Calculated properties

r²SCAN+rVV10 run on PS4Tl3 (001) (Pnma, no. 62), terminated by Tl over S, 2 S (out of PS2), P (out of PS2) and 2 Tl finished: surface energy γ = 0.35 J/m2
r²SCAN+rVV10 run on alpha-As2Te3 (201), terminated by Te over Te and As finished: surface energy γ = 0.22 J/m2
r²SCAN+rVV10 run on Sr3SiO (Pnma), (100) surface, ending in 2 Sr over Si finished: surface energy γ = 0.76 J/m2
DFT (r2SCAN) run on ScNi2Si2 (I4/mmm), (001) surface, ending in half a plane of Sc over Si finished: surface energy γ = 1.98 J/m2
r²SCAN+rVV10 run on Ba4O3 (01-15) (R-3m, no. 166), terminated by Ba over O finished: surface energy γ = 0.44 J/m2
DFT (r2SCAN) run on farringtonite Mg3O8P2 (001) (P2_1/c, no. 14), terminated by half a plane of Mg over O finished: surface energy γ = 0.96 J/m2
DFT (r2SCAN) run on La4CoSnBi (Cmcm), (010) surface, ending in La over La and SnBi finished: surface energy γ = 0.52 J/m2
DFT (r2SCAN) run on Ti4ZnN2 (Cmcm), (130) surface, ending in Zn over 3 Ti finished: surface energy γ = 1.91 J/m2
DFT (r2SCAN) run on Ag2NiO2 (11-2) (C2/m, no. 12), terminated by AgO over Ni finished: surface energy γ = 0.79 J/m2
DFT (r2SCAN) run on Chevrel-phase AgMo6S8 (01-12), terminated by S over S and Mo finished: surface energy γ = 0.66 J/m2
DFT (r2SCAN) run on Al2AuTi3 (131) (Cmmm, no. 65), terminated by Al2AuTi3 over Al2AuTi3 finished: surface energy γ = 1.74 J/m2
r²SCAN+rVV10 run on Se5Zr (010) (Cmcm, no. 63), terminated by 2 Se over ZrSe finished: surface energy γ = 0.14 J/m2
DFT (r2SCAN) run on Bi2Ti3 (01-12) (R-3m, no. 166), terminated by Bi over Ti finished: surface energy γ = 1.00 J/m2
r²SCAN+U run on Co3O6Y (131) (C2/m, no. 12), terminated by 3 O over YCo3 finished: surface energy γ = 1.49 J/m2
r²SCAN+rVV10 run on C3H12NNaO8P2 (101) (P-1, no. 2), terminated by 2 H (out of H2O) over O, Na, H2O, H, O (out of H2O) and H finished: surface energy γ = 0.43 J/m2
DFT (r2SCAN) run on BNi (001) (I4_1/amd, no. 141), terminated by Ni over B finished: surface energy γ = 1.98 J/m2
r²SCAN+rVV10 run on Cd3Mg2S4Te (1110) (I-4m2, no. 119), terminated by CdS over Mg finished: surface energy γ = 0.56 J/m2
DFT (r2SCAN) run on tetragonal CrB (I41/amd), (101) surface, ending in Cr over B and Cr finished: surface energy γ = 3.75 J/m2
DFT (r2SCAN) run on AgAu2Mg3Y3 (10-10) (P-62m, no. 189), terminated by half a plane of YMgAg over Mg finished: surface energy γ = 1.23 J/m2
r²SCAN+U run on trirutile Cr2O6Te (001), terminated by half a plane of TeO2 over CrO2 finished: surface energy γ = 1.77 J/m2
DFT (r2SCAN) run on Al2Au4La3 (001) (C2/m, no. 12), terminated by Au over Al finished: surface energy γ = 0.90 J/m2
DFT (r2SCAN) run on InPtSc (10-10) (P-62m, no. 189), terminated by half a plane of InPtSc over In finished: surface energy γ = 1.45 J/m2
r²SCAN+U run on AsBiNiO5 (100) (P-1, no. 2), terminated by BiO over O finished: surface energy γ = 0.53 J/m2
DFT (r2SCAN) run on KSb2(PO4)(SO4)2 (P-1), (010) surface, ending in half a plane of O over half a plane of O and OS finished: surface energy γ = 0.17 J/m2
DFT (r2SCAN) run on NbSb2 (C2/m), (001) surface, ending in Sb over Nb finished: surface energy γ = 1.23 J/m2
DFT (r2SCAN) run on Fe5Si3 (211) (Im-3m, no. 229), terminated by half a plane of Fe2Si2 over Fe3Si finished: surface energy γ = 2.24 J/m2
DFT (r2SCAN) run on Cr2DySi2 (001) (I4/mmm, no. 139), terminated by half a plane of Dy over Si finished: surface energy γ = 2.11 J/m2
DFT (r2SCAN) run on Sr (Fm-3m), (110) surface, ending in half a plane of Sr over Sr finished: surface energy γ = 0.39 J/m2
DFT (r2SCAN) run on Cd8Ge4Sr3 (116) (I4/mmm, no. 139), terminated by CdGe2 over Sr3Cd6 finished: surface energy γ = 0.71 J/m2
DFT (r2SCAN) run on BeP2Si (001) (I-42d, no. 122), terminated by half a plane of P over BeSi finished: surface energy γ = 1.53 J/m2
DFT (r2SCAN) run on BiNbO4 (011) (P-1, no. 2), terminated by O over O and O finished: surface energy γ = 0.86 J/m2
DFT (r2SCAN) run on orthorhombic Ca2Si (001) (Pnma, no. 62), terminated by Ca over Si finished: surface energy γ = 0.74 J/m2